Computed values

## Cu2HgSnS4 (space group Aem2)
r2SCAN results
near-Fermi-level density of states (DOS, window half-width ≈ 0.4 eV): 0.188 states/eV per atom

## Y2Ga2Ge2N (space group I4/mmm), at 7.5 GPa
PBEsol results
near-Fermi-level density of states (DOS, window half-width ≈ 0.2 eV): 0.414 states/eV per atom

## Fe8Pt (space group I4/mmm), spin-unpolarized
r2SCAN results
near-Fermi-level density of states (DOS, window half-width ≈ 0.2 eV): 1.581 states/eV per atom
ΔE relative to the FM-initialized calculation: 874.6 meV per Fe atom

## La2SeH4 (space group R-3m)
PBEsol results
cell volume per atom: 14.7 Å³ per atom